{"formula": "CsNa2F3", "sg": "Immm", "xc": "r2SCAN+D3(BJ)-ATM", "static dielectric constant κ": 6.2}
{"formula": "Ag₂PdY₃", "sg": "P-3m1", "xc": "HSE06", "N(E) within ~0.2 eV of EF [states/eV per atom]": 0.530}